[PBEsol] Cu2CdSiO4 (#164): formation energy per atom = -0.87 eV/atom